Calculated properties

HSE06 predicts that substitutional C on the O site in the TiN(001)/m-HfO₂(010)/TiN(001) MIM stack, O-rich by 3.7 per nm² (2.2 Å from the outermost atomic plane of the electrode at interface 1, coordinated by 2 Hf and 1 Ti, 9.4×10¹³ cm⁻²) (remark: one site in one model; only its sign was checked against measurements) has a ΔΦ_e, positive for increasing effective work function of 0.30 eV.

r2SCAN+rVV10 predicts that RP-structured Sr₅Ti₄O₁₃ ((001) film at 0% biaxial strain, space group Ccce) (remark: not checked against measurements) has an O character of the VBM of 0.98 and a Ti character of the CBM of 0.95.

PW6B95-D3(BJ)//ωB97X-D3(BJ) gives the gas-phase ligand exchange Mo(CH2CHCH2)Cp(CO)2 + Al(CH3)3 → Mo(CH2CHCH2)(CH3)(CO)2 + Al(CH3)2Cp (remark: not checked against measurements) an enthalpy of the singlet transition state for step 1 of 2 relative to the separated reactants at 298 K of 132.7 kJ/mol.

RPBE//r2SCAN+rVV10 predicts that the etch step *RhCl2 + *Cl → RhCl3(g) (the Rh is an adatom, and takes Cl from the terrace) on Rh(111) whose terrace holds 6.0 Cl atoms per nm² (A = 0.99 nm² per surface cell) (remark: not checked against measurements; another form of the site takes a further ligand with no barrier; its electronic state is in doubt; r2SCAN+rVV10's magnetism here may be an artefact) has a ΔE_r for forming the adsorbed products, before they desorb of -0.01 eV and a reaction energy to the adsorbed product in its lowest form found of -0.14 eV.